DFT results

C2H4* dissociation to CH2CH* + H* on CH/Ru(0001) with 9.8 CH species/nm², 1.02 nm² cell
functional: harmonic transition-state theory on RPBE//rev-vdW-DF2
remark: any barrier to entering the layer is left out
log10 of the reactive sticking coefficient at 300 °C, neglecting site blocking by the layer: -8.6

surface decomposition of CCHCHCHCHC* to CCHCHCCHC* + H* on the Si termination of TiSi2(111) in the C54 phase
functional: rev-vdW-DF2
remark: not checked against measurements; the surface itself rearranges
energy of reaction with all species adsorbed separately: -0.14 eV

monoclinic zirconia [P2_1/c, #14], substitutional platinum impurity at the zirconium site
functional: G₀W₀@r²SCAN + r²SCAN relaxation energies
remark: spin-orbit coupling matters here, and is left out; less sure for a partly filled d or f shell; the host's gap may be too narrow; not converged with the cell's size; not checked against measurements
(0/+) donor level above the valence band: 0.73 eV

B- and P-doped silica glass with B:P:Si = 3:2:14 (simulated as Si28B6P4O75), reaction P=O + H2O → P(OH)-OH of one molecule with one P=O bond, at one 1.46 Å bond picked for a low transition state, with the attacked P bonded to 4 O, and the double bond's O to 1 P
functional: r²SCAN on r²SCAN+rVV10 geometries
remark: barely checked against measurements; the glass is a bond-switching model; other bonds change too; probably about 0.2 eV too low, to judge by coupled cluster on molecules; a higher saddle may lie on the way
transition-state energy relative to the gas-phase molecule and pristine glass: 0.55 eV
Ea (from the molecule's lowest state next to the bond): 0.55 eV

amorphous Al2O3 surface with an OH density of 7.2 nm⁻², reaction O-[C3H9Si]* + HfCl4 → O-HfCl3* + [C3H9Si]Cl at a full inhibitor layer of (dimethylamino)trimethylsilane (bound by SiMe3(NMe2) + H* → SiC3H9* + C2H7N; 2.7 per nm²), less one molecule per cell,, 1.11 nm² cell
functional: optB88-vdW//r²SCAN+rVV10
remark: not checked against measurements; one patch of a glass that a learned potential made; the slab has a lower form
energy of the transition state with respect to the separated reactants: -0.14 eV
transition-state energy relative to the adsorbed state: 1.75 eV
final-state energy with products adsorbed, relative to reactants at infinite separation: -1.50 eV
energy of the separated products relative to the separated reactants: -0.52 eV

gas-phase reaction [GaBr3]2 → 2 GaBr3
functional: PBE0-D3(BJ)
enthalpy change of dissociation at 298 K: 87.4 kJ/mol
reaction entropy at 298 K and 1 bar: 173 J/(mol K)

gaseous WOCl3, name: trichlorooxotungsten
functional: ωB97M-V//ωB97X-D3(BJ)
contribution of tungsten 5d atomic orbitals to the molecular orbital holding the excess electron in the relaxed anion: 64 %
contribution of chlorine 3p atomic orbitals to the molecular orbital holding the excess electron in the relaxed anion: 20 %
contribution of oxygen 2p atomic orbitals to the molecular orbital holding the excess electron in the relaxed anion: 6 %
contribution of tungsten 6s atomic orbitals to the molecular orbital holding the excess electron in the relaxed anion: 6 %
fraction of the excess-electron orbital not spanned by the occupied free-atom shells at the anion equilibrium geometry: 4 %
root-mean-square radius of the excess electron's orbital at the optimized anion geometry: 1.7 angstrom

clean TiN(100), inhibitor layer of butyltrihydroxysilane (bound by Si(nBu)(OH)3 → SiC4H11O3* + ½ H2), 1.78 nm² cell, 0.6 molecules per nm²
functional: r²SCAN+rVV10
remark: its electronic state is in doubt
average O-Ti distance in the surface bonds: 2.08 angstrom
mean Bader (QTAIM) charge of a molecule's largest adsorbed fragment: -0.74 e
dipole moment change per cell with respect to the uninhibited surface (positive end outward = positive): -0.08 e Å

4H-silicon carbide [P6_3mc, #186], vacancy on the carbon sublattice adjacent to a substitutional nitrogen impurity at the carbon site, in the lowest form on its migration path
functional: HSE06
remark: a rival form or path lies close; the pair may not be bound; the supercell may bias an open shell's anisotropy; not checked against measurements
lowest principal value of the elastic dipole tensor for q = +2, EF = E_VBM (positive = expansive): -12.7 eV
middle of the three eigenvalues of the elastic dipole P, charge state q = +2, Fermi level pinned at the VBM, P > 0 for expansion: -7.7 eV
P1 in the +2 charge state for EF = Ev (elastic dipole principal values ordered P1 ≥ P2 ≥ P3, positive for dilatation of the crystal): 3.2 eV

bare Si(001) slab with the (2×1) reconstruction, band of the antisymmetric Si-Cl stretch of Cl bonded to Si (one mode per cell) at the reacting site after the step SiH2Cl2(g) → SiHCl2* + H* (at neighbouring atoms of two dimers in one row (bare Ge and bare Ge)), 2.4 nm² cell
functional: PBEsol
remark: the product may have lower forms
harmonic vibrational frequency: 557 1/cm

amorphous InGaZnO_x (In/Ga/Zn molar ratio 2/2/1), random O atom, defect-free
functional: r²SCAN with half a core hole
remark: such values missed their lab check; a learned potential made the glass
site-averaged oxygen K-edge X-ray absorption onset for the 4 atoms bound to 1 indium and 2 gallium (taken at 0.25 Mb after 1 eV broadening and calibration to the experimental peak of ZnO): 532.42 eV
photon energy at which the O K-edge absorption cross-section rises to 0.25 Mb (mean of the 6 sites where the absorber is bonded to 1 In, 1 Ga and 1 Zn, 1 eV broadening, calibrated on the experimental ZnO peak): 531.68 eV
normalized first moment of the O K-edge absorption spectrum over 528–548 eV (1 eV broadening, calibrated to the measured ZnO peak, 32-site average): 538.70 eV
O K-edge NEXAFS centroid position over 528–548 eV, lowest among 32 sites, after broadening by 1 eV and aligning to the peak measured for ZnO: 538.13 eV
O K-edge NEXAFS centroid position over 528–548 eV, highest among 32 sites, after broadening by 1 eV and aligning to the peak measured for ZnO: 539.20 eV
1σ scatter in the centre of gravity of the oxygen K-edge absorption among 32 sites: 0.30 eV

am-In2O3, O atom (bonded to 5 In; to 4 In without the defect; 3.62 Å from the defect) at interstitial H (charge -1; as a hydroxyl; nearest metals In at 2.6 Å, In at 2.7 Å, In at 2.8 Å, In at 2.9 Å and In at 2.9 Å)
functional: r²SCAN
remark: such values missed their lab check; a learned potential made the glass; it may ionize in a larger cell; metals trap two of the electrons, and in HSE06 such forms are almost never as stable as charge +1; includes a lasting rearrangement of the glass
¹⁷O quadrupole coupling constant (C_Q): 2.37 MHz
electric field gradient asymmetry parameter: 0.48

aqueous cleavage of the Si-Si bond of SiH(OSiH3)2-SiH3 (a cluster model of silicon's native oxide) by HF, 3 further explicit waters, etchant at 1 mol/L, associative path
functional: LC-ωPBE-D3(BJ)/SMD//B3LYP-D4
remark: this method missed its lab check; in ωB97M-V/SMD it lies below a neighboring minimum, so is no barrier from that side
ΔG(TS3, 2 H transfers) vs. separated reactants at 25 °C: 77.5 kJ/mol

free film of polar orthorhombic (Pmn21) HfO2, bare, from bulk and surface energies alone
functional: LDA on r²SCAN+rVV10 geometries
remark: the same calculation in r2SCAN+rVV10 missed its lab check; rough under about 2 nm
thickness below which it is more stable than the monoclinic (P21/c) phase (at that phase's density): 0.67 nm

H-terminated Si0.5Ge0.5(100)-(2×1) (one H per dimer atom), Cl atom (bonded to Zr; one of 4 alike) of intact adsorbed ZrCl4, coverage 0.82 per nm²
functional: PBEsol ΔSCF on r²SCAN+rVV10 geometries
remark: its lab check passed, but had no case like this; one random arrangement of the alloy
Cl 2p3/2 XPS peak position on a binding-energy scale zeroed at the adsorbate-free surface's vacuum level and calibrated with one measured line: 204.17 eV

Ir(111), with a quarter layer of O in fcc hollows (2×2)
functional: r²SCAN+rVV10
workfunction: 5.76 eV

gallium nitride, substitutional germanium impurity at the nitrogen site, charge +2, spin 3/2, about C3v symmetry, nucleus: N with 4 Ga at 1.90 to 1.97 Å, 3.2 Å from the atom with the most spin, mean of 3 alike
functional: DD-PBE0 on HSE06 geometries
isotropic hyperfine parameter A_iso of ¹⁴N: 3.49 MHz
dipolar hyperfine coupling T of ¹⁴N (A∥ = A_iso + 2T): 1.61 MHz
¹⁴N NQCC: 0.56 MHz
Voronoi atomic spin population ρ: 0.089 electrons

α-AlF3(01-12) with a single AlF3 ad-unit, ligand transfer F* + SiHCl(CH3)2 → H* + SiFCl(CH3)2, which hands H to the added Al atom (originally bonded to 5 F), 1.92 nm² cell
functional: HSE06-D3(BJ)//r²SCAN+rVV10
remark: not checked against measurements
E_ads before reaction (negative = bound): -1.03 eV
net reaction energy including product desorption, relative to the separated reactants: 0.28 eV
ΔE_rxn (separated reactants → adsorbed products, before desorption): -1.00 eV
energy to desorb the gaseous product: 1.28 eV

gas-phase ion-pair formation e⁻ + GaMe(OMe) → GaMe⁺ + OCH3⁻ + e⁻
functional: PBE0-D3(BJ)//ωB97X-D3(BJ)
remark: not checked against measurements
thermodynamic energy threshold E_thr at 0 K: 8.58 eV

amorphous In-Ga-Zn oxide (In:Ga:Zn = 2:1:3), O atom (bonded to 2 Ga and 2 Zn; 2.45 Å from the defect) at interstitial H (charge -1; as a hydroxyl; nearest metals Ga at 2.4 Å, Zn at 2.5 Å, Zn at 2.5 Å, In at 2.5 Å and Zn at 2.6 Å)
functional: HSE06 on r²SCAN geometries
remark: such values missed their lab check; a learned potential made the glass; it may ionize in a larger cell; metals trap two of the electrons, and in HSE06 such forms are almost never as stable as charge +1; includes a lasting rearrangement of the glass
¹⁷O quadrupole coupling constant (C_Q): -2.62 MHz

O-vacancy defect in a-In-Ga-Zn-O of metal composition In:Ga:Zn = 2:1:2 (atomic), Fermi level at the conduction band minimum, against ½O2
functional: r²SCAN
remark: a learned potential made the glass; not checked against measurements
standard deviation of the site-dependent formation energy for the charge state q = +2: 0.63 eV

a-InGaZnO4 cooled at a rate of 270 × 10¹² K/s, O atom (bonded to 2 In and 1 Zn; to 2 In and 2 Zn without the defect; 3.18 Å from the defect) at an O vacancy (charge +2; the missing O was bonded to 2 In and 1 Zn; nearest metals Zn at 2.0 Å, In at 2.0 Å, In at 2.6 Å, Ga at 3.1 Å and Ga at 3.2 Å)
functional: HSE06 on r²SCAN geometries
remark: such values missed their lab check; a learned potential made the glass
¹⁷O quadrupole coupling constant (C_Q): 6.05 MHz

amorphous carbon-doped silicon oxide (SiCOH) with a methyl/Si molar ratio of two thirds (represented by Si27C18O45H54), reaction Si-CH3 + CH3OH → Si-OCH3 + CH4 of one molecule with one Si-CH3 bond, mean over 3 typical bonds
functional: PBE0-D3(BJ) on r²SCAN+rVV10 geometries
remark: the same calculation in r2SCAN+rVV10 missed its lab check on reaction energies; the glass is a bond-switching model
energy change on reaction (starting from the free gas and the empty glass, by-product lost to the gas phase, negative if energetically favoured): -1.15 eV

indium zinc oxide (amorphous, 1 In per 3 Zn), Zn atom (bonded to 4 O at 1.89 to 2.08 Å), defect-free, quenched sample 3
functional: r²SCAN
remark: such values missed their lab check; a learned potential made the glass
⁶⁷Zn C_Q: 20.9 MHz
electric field gradient asymmetry parameter: 0.75

α-gallium oxide [R-3c, #167], substitutional aluminum impurity at the gallium site, in the growth that favours it most, with chemical potentials relative to the elements of -3.27 eV for Al and -0.17 eV for Ga
functional: r²SCAN with HSE06 band edges
remark: not checked against measurements
ΔEf(q = +2) with the Fermi energy at the VBM: -0.60 eV
ΔEf(q = 0) with the Fermi energy at the VBM: 0.11 eV
E_form (EF at midgap): 0.11 eV

gaseous CH2Cl2⁺, doublet, cation of: dichloromethane
functional: ωB97X-D3(BJ)
centre-to-ligand C–H distance: 1.086 angstrom
centre-to-ligand C–Cl distance: 1.768 angstrom
bond angle ∠(Cl–C–Cl): 90 degrees
angle between the C–Cl and C–H bonds: 112 degrees
bond angle ∠(H–C–H): 117 degrees

bond scission in a free Mo(CO)(N2) molecule to form Mo(CO) and N2
functional: PBE0-D3(BJ)//ωB97X-D3(BJ)
remark: not checked against measurements; a ground state's spin is unsure
energy required to break the bond at T = 0 K: 0.90 eV

the gas-phase dissociative ionization e⁻ + nacnac → CH3NCCHC(CH3)NCH3⁺ + CH3 + 2 e⁻, parent molecule: the neutral radical of the N,N'-dimethyl-2,4-pentanediiminato ligand
functional: ωB97M-V//ωB97X-D3(BJ)
remark: not checked against measurements
thermodynamic energy threshold E_thr at 0 K: 8.99 eV

cubic dysprosium oxide, substitutional lanthanum impurity at the dysprosium site, on the 8a site with 6 O neighbours at a mean 2.28 Å, in the growth that favours it most, with chemical potentials relative to the elements of -7.53 eV for La and -7.83 eV for Dy
functional: r²SCAN with HSE06 band edges
remark: the defect may not keep this charge in a larger cell; the guest's 4f shell is frozen; not checked against measurements
ΔEf(q = -2) with the Fermi energy at the VBM: 11.49 eV

tetragonal (P42/nmc) HfO2 with Si on 3.12% of the cation sites and uncompensated vacancies on 1.56% of the O sites, stress-free, one quasi-random Hf31SiO63 cell
functional: r²SCAN+rVV10
remark: this method missed its lab check; the cell is held, and may deform if free; linear only in small fields; functionals disagree widely
tr(ε^S)/3 (static, relative): 61.5
lowest principal static κ at fixed strain: 19.3
intermediate principal component of the static permittivity tensor (clamped): 76.0
largest principal static relative permittivity ε^S: 89.1

gas-phase ion-pair formation e⁻ + AlMeF2 → AlF2⁻ + CH3⁺ + e⁻
functional: PBE0-D3(BJ)//ωB97X-D3(BJ)
remark: not checked against measurements
thermodynamic energy threshold E_thr at 0 K: 11.59 eV

reaction 1/2 [CoCl2]2(g) + 8 SiH2Cl2(g) → CoSi2(s) + 6 SiHCl3(g) + 5 H2(g)
functional: RPBE//rev-vdW-DF2
remark: this method missed its lab check, putting depositions too far uphill
reaction energy (electronic): -3.11 eV
free energy of reaction, ΔGr, at 200 °C and a partial pressure of 1 bar for each gas: -3.93 eV
free energy of reaction, ΔGr, at 300 °C and a partial pressure of 1 bar for each gas: -4.06 eV
free energy of reaction, ΔGr, at 400 °C and a partial pressure of 1 bar for each gas: -4.20 eV